Computed values

ωB97M(2)//PBE0-D3(BJ) gives the gas-phase reaction SiH(NMe2)3 → Si(NMe2)2 + HNMe2 (remark: not checked against measurements) an enthalpy of activation at 298 K (one step) of 299.7 kJ mol⁻¹.

r2SCAN-D4//ωB97X-D3(BJ) gives the gas-phase reaction MoOCl4 + SiH(OSiH3)3 → MoH(O)Cl3 + SiCl(OSiH3)3 (second reactant: a molecular model of a hydride; surface modeled: silica) (remark: not checked against measurements; part of the path wasn't followed, so the barrier may be higher) a H(TS) − H(separated reactants) at 298 K on the singlet (S = 0) surface of 60.2 kJ mol⁻¹.

ωB97M(2)//PBE0-D3(BJ) gives the gas-phase reaction PtMe2(cod) + HF → PtMeF(cod) + CH4 (cod: 1,5-cyclooctadiene) (remark: not checked against measurements; the barrier from the reactants' complex may be much higher) a single-step enthalpy barrier at 298 K from separated reactants of 83.0 kJ mol⁻¹.

ωB97M-V//ωB97X-D3(BJ) gives the gas-phase ligand exchange Cu(acac)2 + SiH2Cl2 → CuH(acac) + SiHCl2OC(CH3)(CHC(CH3)(O)) (acac: acetylacetonate) (remark: not checked against measurements; the saddle lies below the separated products) a ΔH‡(298 K) relative to separated reactants on the doublet surface of 44.8 kJ mol⁻¹.

PW6B95-D3(BJ)//ωB97X-D3(BJ) predicts that the gas-phase reaction HfCp2Cl2 + Si(OH)2(OSiH3)2 → Hf(OSi(OH)(OSiH3)2)CpCl2 + CpH (second reactant: a molecular model of a geminal silanol; surface modeled: silica) (remark: not checked against measurements) has a H(TS) − H(separated reactants) at 298 K on the singlet (S = 0) surface of 39.4 kJ mol⁻¹.

PBE0-D3(BJ) gives the gas-phase reaction CH3N(CH3)CH2CH2NCH2 → HN(CH3)2 + CH2CHNCH2 (remark: the same calculation in ωB97M-V missed its lab check on main-group barriers) an activation enthalpy at 298 K (one step) of 210.6 kJ mol⁻¹ and a ΔS‡ at 298 K and 1 bar for one step of -5 J/(mol K).

CCSD(T)//PBE0-D3(BJ) gives the gas-phase reaction ZnH(iBu) → ZnH2 + Me2C=CH2 (remark: not checked against measurements) an enthalpy of activation at 298 K (one step) of 166.9 kJ mol⁻¹.

r2SCAN+rVV10//PBE0-D3(BJ) predicts that the gas-phase reaction Al(CH3)2Cp → Al(CH2)Cp + CH4 (remark: the same calculation in ωB97M-V missed its lab check on main-group barriers) has an activation enthalpy at 298 K (one step) of 289.0 kJ mol⁻¹.

RPBE//PBE0-D3(BJ) gives the gas-phase reaction Al(CH3CH(CH2)CH3)2(CH3O) → Al(CH3CH(CH2)CH3)(CH3O)(CH3) + CH3CHCH2 (remark: the same calculation in ωB97M-V missed its lab check on main-group barriers) an activation enthalpy at 298 K (one step) of 139.3 kJ mol⁻¹.

CCSD(T)//PBE0-D3(BJ) predicts that the gas-phase reaction La(NMe2)3 → LaH(NMe2)2 + MeN=CH2 (remark: not checked against measurements; the saddle lies below the separated products) has an enthalpy of activation at 298 K (one step) of 107.2 kJ mol⁻¹.

PBE0-D3(BJ)//ωB97X-D3(BJ) gives the gas-phase protolysis Ni(CH2CHCH2)Cp + N2H4 → Ni(CH2CHCH2)(NH2NH) + CpH (remark: the same calculation in ωB97M-V missed its lab check on activation energies) a H(TS) − H(separated reactants) at 298 K on the singlet (S = 0) surface of 91.7 kJ mol⁻¹.

ωB97M-V//ωB97X-D3(BJ) gives the gas-phase reaction MoOCl4 + Si(OH)(CH3)(OSiH3)2 → MoO(OSi(CH3)(OSiH3)2)Cl3 + HCl (second reactant: a molecular model of a silanol beside a methyl; surface modeled: a low-k organosilicate) (remark: not checked against measurements) a H(TS) − H(separated reactants) at 298 K on the singlet (S = 0) surface of -5.1 kJ mol⁻¹.

PW6B95-D3(BJ)//ωB97X-D3(BJ) gives the gas-phase addition reaction of RuOF₄ with HCl giving Ru(OH)ClF₄ (remark: not checked against measurements; spin-contaminated) a ΔH‡(298 K) relative to separated reactants on the triplet surface of 114.6 kJ mol⁻¹.

CCSD(T)//PBE0-D3(BJ) predicts that the gas-phase reaction CH3NCHC(CH2)OH → CH3NCHCCH + H2O (remark: the same calculation in ωB97M-V missed its lab check on main-group barriers) has an activation enthalpy at 298 K (one step) of 342.4 kJ mol⁻¹.

PBE0-D3(BJ)//ωB97X-D3(BJ) predicts that the reaction of SiBr₄ with Si₂H₆ to form SiH₃SiBr₃ and SiH₃Br in the gas phase (remark: not checked against measurements) has a H(TS) − H(separated reactants) at 298 K on the singlet (S = 0) surface of 229.0 kJ mol⁻¹.

PBE0-D3(BJ) gives the gas-phase reaction Pb(NMe2)4 → PbH(NMe2)3 + MeN=CH2 (remark: not checked against measurements) an enthalpy of activation at 298 K (one step) of 121.6 kJ mol⁻¹ and a Δ‡S (one step, 298 K, 1 bar) of 34 J/(mol K).

r2SCAN-D4//ωB97X-D3(BJ) gives the gas-phase addition reaction of MoOF₄ with SiH₄ giving Mo(SiH₃)(OH)F₄ (remark: not checked against measurements) a H(TS) − H(separated reactants) at 298 K on the singlet (S = 0) surface of 206.8 kJ mol⁻¹.

PBE0-D3(BJ) predicts that the gas-phase reaction Bi(OMe)3 + NH3 → Bi(NH2)(OMe)2 + MeOH (remark: not checked against measurements; the saddle lies below the separated products; the barrier from the reactants' complex may be much higher) has a single-step enthalpy barrier at 298 K from separated reactants of 24.0 kJ mol⁻¹ and an entropic term ΔS‡ of the one-step barrier at 298 K and 1 bar, measured from separated reactants of -143 J/(mol K).

PBE0-D3(BJ) gives the gas-phase reaction ZrCl3(NEtMe) → ZrCl3(NHMe) + C2H4 (remark: not checked against measurements) an enthalpy of activation at 298 K (one step) of 304.5 kJ mol⁻¹ and a Δ‡S (one step, 298 K, 1 bar) of 5 J/(mol K).

ωB97M(2)//PBE0-D3(BJ) predicts that the gas-phase reaction BH2(NEt2) → BH3 + EtN=CHMe (remark: not checked against measurements; the saddle lies below the separated products) has an enthalpy of activation at 298 K (one step) of 210.9 kJ mol⁻¹.

rev-vdW-DF2//PBE0-D3(BJ) predicts that the gas-phase reaction Ti(CH3CH(CH3)O)4 → Ti(CH3CH(CH2)O)(CH3CH(CH3)O)2 + CH3CH(CH3)OH (remark: the same calculation in ωB97M-V missed its lab check on main-group barriers; the saddle lies below the separated products) has an activation enthalpy at 298 K (one step) of 183.5 kJ mol⁻¹.

r2SCAN+rVV10//PBE0-D3(BJ) gives the gas-phase reaction Al(dmap)(CH3)2 → Al(CH3N(CH2)CH2CH(CH3)O)(CH3) + CH4 (dmap: 1-dimethylamino-2-propoxide) (remark: the same calculation in ωB97M-V missed its lab check on main-group barriers) an activation enthalpy at 298 K (one step) of 222.2 kJ mol⁻¹.

r2SCAN-D4//PBE0-D3(BJ) predicts that the gas-phase reaction B(NEt2)3 → BH(NEt2)2 + EtN=CHMe (remark: not checked against measurements) has an enthalpy of activation at 298 K (one step) of 263.8 kJ mol⁻¹.

r2SCAN-D4//PBE0-D3(BJ) predicts that the gas-phase reaction AlH2(OtBu) → AlH2(OH) + Me2C=CH2 (remark: not checked against measurements) has an enthalpy of activation at 298 K (one step) of 224.6 kJ mol⁻¹.

ωB97M-V//ωB97X-D3(BJ) predicts that the gas-phase conversion of SiH₂I₂ to SiH₂IOCH₃ via protonolysis by CH₃OH with release of HI (remark: this method missed its lab check on activation energies; a lower saddle may exist) has a H(TS) − H(separated reactants) at 298 K on the singlet (S = 0) surface of 44.6 kJ mol⁻¹.

CCSD(T)//PBE0-D3(BJ) gives the gas-phase reaction HfCl3(NHtBu) → HfCl3(NH2) + Me2C=CH2 (remark: not checked against measurements) an enthalpy of activation at 298 K (one step) of 274.3 kJ mol⁻¹.

PBE0-D3(BJ)//ωB97X-D3(BJ) gives the gas-phase ligand exchange TaF5 + SiH2I2 → TaF4I + SiH2FI (remark: not checked against measurements) a H(TS) − H(separated reactants) at 298 K on the singlet (S = 0) surface of 43.4 kJ mol⁻¹.

ωB97M(2)//PBE0-D3(BJ) gives the gas-phase reaction Si(vinyl)4 → SiH(vinyl)3 + C2H2 (remark: not checked against measurements) an enthalpy of activation at 298 K (one step) of 377.0 kJ mol⁻¹.

ωB97M-V//PBE0-D3(BJ) predicts that the gas-phase reaction CH3OH → HCHO + H2 (remark: this method missed its lab check on main-group barriers) has an activation enthalpy at 298 K (one step) of 374.1 kJ mol⁻¹.

CCSD(T)//ωB97X-D3(BJ) predicts that the gas-phase reaction NH3 + cyclo[CH2SiH2CH2SiH2] → CH3SiH2CH2SiH2NH2 (second reactant: a molecular model of a carbosilane ring of two Si; surface modeled: a low-k organosilicate) (remark: not checked against measurements) has a H(TS) − H(separated reactants) at 298 K on the singlet (S = 0) surface of 133.9 kJ mol⁻¹.

r2SCAN-D4//ωB97X-D3(BJ) predicts that the abstraction SiH₂Cl₂(g) + H(g) → SiHCl₂(g) + H₂(g) (remark: the same calculation in ωB97M-V missed its lab check on activation energies) has a ΔH‡(298 K) relative to separated reactants on the doublet surface of -12.2 kJ mol⁻¹.

r2SCAN-D4//ωB97X-D3(BJ) predicts that the gas-phase oxidative addition Rh(C2H4)2(acac) + SiH4 → RhH(C2H4)2(SiH3)(acac) (acac: acetylacetonate) (remark: the same calculation in ωB97M-V missed its lab check on activation energies) has a H(TS) − H(separated reactants) at 298 K on the singlet (S = 0) surface of 13.9 kJ mol⁻¹.